Calculated properties

We ran DFT (PBEsol) on the band of the rock of NH2 bonded to Hf and Si (mixed with the twist of NH2 bonded to Hf and Si; one mode per cell) at the reacting site before the step N-HfCl3* + N2H4 → N-HfCl2(NHNH2)* + HCl (earlier: HfCl4 binds at N-H and loses Cl as HCl) on NH₂/NH-terminated β-Si₃N₄(0001) (6.0 NH₂ nm⁻², 6.0 NH nm⁻²) (1.5 nm² cell) (remark: not checked against measurements; less sure, as it couples to atoms that were held; rough, from few k-points) and found that its infrared intensity (per cell, summed over both in-plane directions) is 150 km/mol.

We ran rev-vdW-DF2 on the band of the rock of CH3 bonded to O (2 modes per cell) at the reacting site after the step O-H* + SiMe3(OMe) → O-SiMe2(OMe)* + CH4 on a-SiO₂ surface at a coverage of 4.1 OH/nm² (1.5 nm² cell) (remark: not checked against measurements; one small patch, and a learned potential made the glass; the product may have lower forms) and found that its infrared intensity (per cell, field normal to the surface) is 2.6 km/mol.

We ran rev-vdW-DF2 on the band of the Si-H stretch of SiH bonded to B, C and two Si (one mode per cell) at the reacting site after the step BH3(g) → BH2* + H* (at the two atoms of one dimer (bare Si and bare C)) on adsorbate-free Si(001)-(2x1) (2.4 nm² cell) (remark: not checked against measurements; the product may have lower forms) and found that its infrared intensity (per cell, field normal to the surface) is 11 km/mol.

We ran DFT (PBEsol) on the band of the O-H stretch of OH bonded to two Hf (2 modes per cell) at the reacting site after the step O-H* + O-HfCl3* → (O)2HfCl2* + HCl (earlier: HfCl4 binds at O-H and loses Cl as HCl) on amorphous HfO2 with 6.7 OH per nm² (1.2 nm² cell) (remark: not checked against measurements; one small patch, and a learned potential made the glass; the product may have lower forms) and found that its infrared intensity (per cell, field normal to the surface) is 34 km/mol.

We ran rev-vdW-DF2 on the band of the antisymmetric Al-O stretch of O bonded to three Al and Hf (mixed with the symmetric Hf-O stretch of O bonded to three Al and Hf; Al-O stretch of O bonded to three Al and Hf; the higher in wavenumber of 2 such; one mode per cell) at the reacting site before the step HfCl3* → HfCl2* + Cl* (earlier: HfCl4 dissociates at its bond to Cl) on clean α-Al₂O₃(0001) surface (1.4 nm² cell) (remark: not checked against measurements; other bonds also changed, which the equation doesn't show) and found that its infrared intensity (per cell, field normal to the surface) is 39 km/mol.

When the band of the rock of CH3 bonded to N (the highest in wavenumber of 3 such; one mode per cell) at the reacting site after the step SiMe3(NMe2) → SiMe3* + NMe2* on O/Ru(0001) at θ = 1/4 ML, hcp hollow sites, (2×2) (1.0 nm² cell) is calculated with DFT (PBEsol) (remark: not checked against measurements; the product may have lower forms), the infrared intensity (per cell, field normal to the surface) is 0.7 km/mol.

When the band of the Si-O stretch of O bonded to Ga and Si (mixed with the Ga-O stretch of O bonded to Ga and Si; 2 modes per cell) at the reacting site after the step O-H* + O-SiMe2(NMe2)* → (O)2SiMe2* + HNMe2 (earlier: SiMe2(NMe2)2 binds at O-H and loses NMe2 as HNMe2) on amorphous InGaZnO4 with 6.9 OH per nm² (1.2 nm² cell) is calculated with r2SCAN+rVV10 (remark: not checked against measurements; one small patch, and a learned potential made the glass; the product may have lower forms), the infrared intensity (per cell, field normal to the surface) is 140 km/mol.